First-principles data

## orthorhombic Ga2AlPSb2 (space group Imm2)
DFT (PBEsol) results
remark: without LO-TO splitting
highest Γ-point phonon frequency: 383 cm^-1

## tetragonal V3Cu2 (space group I4/mmm), at 6 GPa
PET-MAD-S 1.6 (machine-learned potential) results
remark: without LO-TO splitting
highest Γ-point phonon frequency: 331 cm^-1